Formula & Case & Functional & Remark & Result \\
\hline
the reaction NH3* + F* → NH2* + HF* on Ru(0001) & - & harmonic transition-state theory on r²SCAN+rVV10//rev-vdW-DF2 & the same calculation in rev-vdW-DF2 missed its lab check on barriers; a lower minimum lies just before the saddle & log10 of the forward rate constant in s⁻¹ at 200 °C, per site at unit coverages 3.8; log10 of the forward rate constant in s⁻¹ at 300 °C, per site at unit coverages 5.3; log10 of the forward rate constant in s⁻¹ at 400 °C, per site at unit coverages 6.3 \\
amorphous HfO2 with 6.7 OH per nm² & reaction RuCpEt(CO)2 → Ru(C5H5)(CO)2* + Et* (RuCpEt(CO)2 = dicarbonyl(cyclopentadienyl)(ethyl)ruthenium), 1.19 nm² cell & r²SCAN+rVV10 & this method missed its lab check on barriers; a lower path may exist; a structure isn't fully relaxed; one patch of a glass that a learned potential made; the saddle may be that of another motion & activation barrier from the adsorbed state 2.53 eV; TS energy relative to separated reactants 1.48 eV \\